DFT results

Ge(SeO3)2 (P21/c), Sb-for-Ge substitution by hybrid DFT (HSE06) → E(−/+) - E_VBM 3.94 eV, E_CBM - E(−/+) 1.89 eV
Ag2Mo2O7 (P-1), O vacancy defect, 2i position, fractional coordinates 0.17, 0.05, 0.67 by r2SCAN with HSE06 band edges (remark: further charges may be stable) → E(+/2+) - E_VBM 1.83 eV, E_CBM - E(+/2+) 1.25 eV
Bi2O2Se (C2/c), F on Se's site by DD-RSH-CAM → E(0/+) - E_VBM 1.65 eV, E_CBM - E(0/+) 0.00 eV
YAgTe2 (P-421m), Te vacancy defect by DD-RSH-CAM → E(0/2+) - E_VBM 0.73 eV, E_CBM - E(0/2+) 0.79 eV
SiSe2 (P21/c), As-for-Se substitution, at (0.42, 0.17, 0.4) on a 4e lattice site by hybrid DFT (HSE06) → E(0/+) - E_VBM 0.33 eV, E_CBM - E(0/+) 2.75 eV, E(−/0) - E_VBM 1.60 eV, E_CBM - E(−/0) 1.49 eV
kesterite AgCuZnSnSe4, Ni-for-Sn substitution by hybrid DFT (HSE06) → E(2−/−) - E_VBM 0.62 eV, E_CBM - E(2−/−) 0.17 eV
ZrSiO4 (I41/amd), Y on Zr's site next to Y on Zr's site by DFT (r2SCAN) → E(−/0) - E_VBM 0.08 eV, E(2−/−) - E_VBM 0.34 eV
scheelite ScVO4, Cl-for-O substitution by hybrid DFT (HSE06) (remark: further charges may be stable) → E(0/+) - E_VBM 2.39 eV, E_CBM - E(0/+) 1.59 eV